Calculated properties

r2SCAN run on trigonal AuPt (P-3m1) finished: density of states within about 0.2 eV of the Fermi level = 0.833 states/eV per atom, mean Fermi velocity = 4.942 10⁵ m/s, Drude plasma energy (mean over directions) = 6.704 eV, Drude plasma energy (in the basal plane) = 6.996 eV, Drude plasma energy (along c) = 6.079 eV, resistivity times mean free path, ρλ (mean over directions) = 7.777 10⁻¹⁶ Ω m²
PBEsol run on tetragonal CuSrPF (P4/nmm), on the lattice of SrCuAsF finished: density of states within about 0.2 eV of the Fermi level = 0.344 states/eV per atom